Task: estimate the HSE06 + SOC result for conduction electrons in rhombohedral KPt2S3 in R-3m.
Answer: thermoelectric power (TEP) at 900 K with doping of 1e+18 per cubic centimetre -665 μV K⁻¹, thermoelectric power (TEP) at 900 K with doping of 1e+19 per cubic centimetre -467 μV K⁻¹, thermoelectric power (TEP) at 900 K with doping of 1e+20 per cubic centimetre -272 μV K⁻¹ and thermoelectric power (TEP) at 900 K with doping of 1e+21 per cubic centimetre -99 μV K⁻¹

Q: What does r²SCAN + SOC give for mobile holes (h⁺) in hexagonal SrGaPO in P6_3mc?
A: The thermoelectric power (TEP) at 900 K with doping of 1e+18 per cubic centimetre is 678 μV K⁻¹, the thermoelectric power (TEP) at 900 K with doping of 1e+19 per cubic centimetre is 480 μV K⁻¹, the thermoelectric power (TEP) at 900 K with doping of 1e+20 per cubic centimetre is 285 μV K⁻¹ and the thermoelectric power (TEP) at 900 K with doping of 1e+21 per cubic centimetre is 108 μV K⁻¹.